First-principles data

LDA run on indium gallium aluminum antimonide (In₂GaAlSb₄) (Pm) finished: lowest optical phonon at the zone centre (negative if imaginary) = 30.47 cm⁻¹
WC run on Ba₂N₂Te (C2/m) finished: lowest optical phonon at the zone centre (negative if imaginary) = 74.68 cm⁻¹
Stillinger-Weber (force field) run on Hg₃ZnS₃Te (Pm) finished: lowest optical phonon at the zone centre (negative if imaginary) = 54.95 cm⁻¹
MACE-MPA-0 (machine-learned potential) run on Cu₂Zn₄GeSi (P6̄m2) finished: lowest optical phonon at the zone centre (negative if imaginary) = 32.42 cm⁻¹
GGA-PBEsol run on FeAl (Imma), at 4 GPa finished: lowest optical phonon at the zone centre (negative if imaginary) = 130.2 cm⁻¹
PET-OMat-S (machine-learned potential) run on NaBaAgVSe4 (I-4) finished: lowest optical phonon at the zone centre (negative if imaginary) = 30.10 cm⁻¹
PET-MAD-S 1.6 (machine-learned potential) run on orthorhombic Cu₂GeSe₃ (Imm2), under biaxial strain of -0.5% in the (001) plane finished: lowest optical phonon at the zone centre (negative if imaginary) = 54.79 cm⁻¹
HSE run on magnesium cadmium tin sulfide (MgCdSnS₃) (P3m1), (112̄0)-plane biaxial strain: +1%, cell clamped out of plane finished: lowest optical phonon at the zone centre (negative if imaginary) = 47.09 cm⁻¹